DFT results

r2SCAN run on In₄Ga₄Sn (space group I4/mmm, No. 139) finished: crystal density = 6.92 g cm⁻³
r2SCAN+U run on CaVSb2O8 (space group Cmmm) finished: crystal density = 5.40 g cm⁻³